AlTa8 [I4/mmm] by r²SCAN → formation enthalpy -0.05 eV atom⁻¹
OZr3 [R32] by DFT-LDA → formation enthalpy -1.60 eV atom⁻¹
La4Mg [I4/mmm] by r2SCAN+rVV10 → formation enthalpy -0.06 eV atom⁻¹
zinc-blende gallium bismuthide by r2SCAN+rVV10 → formation enthalpy 0.01 eV atom⁻¹
NaAg7(P2O7)4 [C2] by r²SCAN → formation enthalpy -1.63 eV atom⁻¹
Ni2VTe3 [P63/mmc] by r2SCAN+rVV10 → formation enthalpy -0.26 eV atom⁻¹
BaN3W [P2_1/c] by HSE → formation enthalpy -0.60 eV atom⁻¹
6H-Ba3FeO9Ru2 by r²SCAN → formation enthalpy -2.16 eV atom⁻¹
Ag3Ga8Y3 [Immm] by r²SCAN → formation enthalpy -0.51 eV atom⁻¹
NbO6SbTi [P-1] by r2SCAN+U → formation enthalpy -2.69 eV atom⁻¹
fluorite zirconium oxide by r²SCAN → formation enthalpy -3.70 eV atom⁻¹; vs observed: ZrO2 (phase not stated): formation enthalpy = -1084.4 kJ/mol
RuScSn [I4/mmm] by r²SCAN → formation enthalpy -0.66 eV atom⁻¹
FeNiSi [Pnma], spin-paired calculation by r²SCAN → formation enthalpy -0.19 eV atom⁻¹
zinc-blende indium(III) arsenide by r2SCAN+rVV10 → formation enthalpy -0.36 eV atom⁻¹; vs observed: formation enthalpy = -58.6 kJ/mol (298 K)
Zn3Zr [P6_3/mmc] by DFT-LDA → formation enthalpy -0.32 eV atom⁻¹
Hf3GeO8 [I-42m] by HSE → formation enthalpy -3.15 eV atom⁻¹
C3Mo2Sm2 [P2_1/c] by r²SCAN → formation enthalpy -0.35 eV atom⁻¹
TeTlY2 [Cmcm] by r2SCAN+rVV10 → formation enthalpy -1.08 eV atom⁻¹
K2Pt(CN)4 [Pccn] by r2SCAN+rVV10 → formation enthalpy -0.26 eV atom⁻¹
Hf4Sn2CN [P-3m1] by GGA-PBEsol → formation enthalpy -0.99 eV atom⁻¹
BaO4RuSr [I4mm] by r²SCAN → formation enthalpy -2.31 eV atom⁻¹
pyrochlore La2Ti2O7 [Fd-3m] by r²SCAN → formation enthalpy -3.58 eV atom⁻¹
Li2Cr3TiO8 [R-3m] by r2SCAN+U → formation enthalpy -2.52 eV atom⁻¹
AlOs3U2 [R-3m] by r²SCAN → formation enthalpy -0.30 eV atom⁻¹
AgCdInS3 [Cm] by r²SCAN → formation enthalpy -0.64 eV atom⁻¹
AlMgSc3 [Cmcm] by r2SCAN+rVV10 → formation enthalpy -0.23 eV atom⁻¹
Al21Ho4Ni10 [C2/m] by r²SCAN → formation enthalpy -0.63 eV atom⁻¹
Fe8TaZr3 [R3m] by r²SCAN → formation enthalpy -0.15 eV atom⁻¹
hafnium molybdate [P2_13] by r²SCAN → formation enthalpy -2.55 eV atom⁻¹
ThCo3Si2 [P6/mmm] by r²SCAN → formation enthalpy -0.54 eV atom⁻¹
Ga2Hf3Ta [Fmm2] by r²SCAN → formation enthalpy -0.44 eV atom⁻¹
Ga3Sc4Zn [Amm2] by r²SCAN → formation enthalpy -0.59 eV atom⁻¹